Computed values

Within RPBE + harmonic transition-state theory on rescaled r2SCAN geometries and vibrations, O_i diffusion in tantalum nitride (TaN) (space group P-62m) (via kick-out of N by O, along the fastest direction [001], p(O2) = 1 bar, assuming a dilute solution and no compound formation) (remark: not checked against measurements; a lower path may have been missed; beyond the dilute limit, so only a formal value) is found to have a log₁₀ of the permeability Φ (atoms m⁻¹ s⁻¹) at 100 °C of -19.8, a log₁₀ of the permeability Φ (atoms m⁻¹ s⁻¹) at 400 °C of -2.8 and a log₁₀ of the permeability Φ (atoms m⁻¹ s⁻¹) at 800 °C of 5.1.

Within r2SCAN, the 11 O atoms (those within 4 Å of the defect) at an O vacancy (charge +2; the missing O was bonded to 2 In, 1 Ga and 1 Zn; nearest metals Ga at 2.1 Å, Zn at 2.4 Å, In at 2.4 Å, In at 2.6 Å and Ga at 3.2 Å) in amorphous In-Ga-Zn oxide (In:Ga:Zn = 2:1:2) (remark: not checked against measurements; a learned potential made the glass; without the cell's charged background, about 0.2 eV higher per unit of positive charge) is found to have an initial-state contribution to the mean oxygen 1s binding-energy shift from the same atoms in the absence of the defect of 0.26 eV.

The reaction Cl* + SiMe3(NMe2) → NMe2* + SiMe3Cl (SiMe3(NMe2) = (dimethylamino)trimethylsilane) on chlorinated monoclinic HfO2(-111), with 2.3 terminal Cl and 6.9 bridging Cl per nm² (1.31 nm² cell, gas at 10 Pa) was studied in transition-state theory on optB88-vdW//r2SCAN+rVV10 (remark: r2SCAN+rVV10 missed its lab check on sticking probabilities; includes the strain of a crowded layer), where its log10 of the site-normalized net reaction rate in s⁻¹ at 150 °C, with competing channels neglected equals -29.5, its log10 of the site-normalized net reaction rate in s⁻¹ at 250 °C, with competing channels neglected equals -24.6, its log10 of the site-normalized net reaction rate in s⁻¹ at 350 °C, with competing channels neglected equals -21.2 and its log10 of the site-normalized net reaction rate in s⁻¹ at 450 °C, with competing channels neglected equals -18.7.

solid Hf(C12H20N)(C7H7) (C12H20N has SMILES CC(C)(C)c1ccc(C(C)(C)C)[n-]1, C7H7 has SMILES C1=CC=C[CH-]C=C1) (molecular crystal, space group P21/c, 4 formula units per primitive cell, hypothetical packing copied from the Zr analogue) was studied in rev-vdW-DF2 (remark: this method missed its lab check on differences between like compounds; this functional's sublimation energies depend on the pseudopotentials), where its E_sub (no ZPE or thermal corrections) equals 123.4 kJ mol⁻¹, its ΔH_subl at 298 K (est., static energy less 2RT) equals 118.4 kJ mol⁻¹, its intermolecular cohesive energy (molecules fixed in their crystal conformation) equals 125.1 kJ mol⁻¹ and its molecular relaxation energy (gas-phase minimum minus isolated molecule at its crystal geometry) equals -1.7 kJ mol⁻¹.

Within B3LYP-D4/C-PCM, the first intermediate in the aqueous cleavage of the B-N bond of B(OH)2-NHBH2 (a cluster model of boron nitride) by water (helped by H3PO4) (3 further explicit waters, etchant at 1 mol/L, associative path; at this point: adduct) is found to have a r(B–N_leaving) of 1.503 angstrom.

the aqueous conversion of [VO(O2)(H2O)4]⁺ (distorted pentagonal bipyramidal, singlet, ligand bound by 2 O) to [VO(O2)(H2O)3]⁺ (pentagonal pyramidal, singlet, ligand bound by 2 O) (balanced by liquid water; ligand, in any protonation state: peroxide) was studied in PBE0-D3(BJ)/SMD//B3LYP-D4 with no outer waters (remark: not checked against measurements), where its Gibbs energy change under standard-state conditions at 25 °C equals 14.5 kJ mol⁻¹.

Within DD-r2SCAN, C-site F paired with a Si vacancy (F_C–V_Si) in 4H-SiC (hexagonal (h) Si site and quasicubic (k) C site, spin moment 2 μB (q = +1) and 1 μB (q = 0), metastable at q = 0) is found to have a configuration-coordinate difference ΔQ between the q = +1 and q = 0 equilibrium geometries of 0.86 amu^½ Å and a largest atomic displacement between the +1 and 0 charge states of 0.07 angstrom.

Within r2SCAN+rVV10, the reaction H2 → H* + H* on O-covered TiN(111) (1 ML O in the sites the next N layer would occupy), 1/3 of the O carrying H (0.93 nm² supercell) (remark: this method missed its lab check on barriers) is found to have an activation barrier from the adsorbed state of 2.78 eV and a transition-state level, with the zero of energy at the separated reactants of 2.70 eV.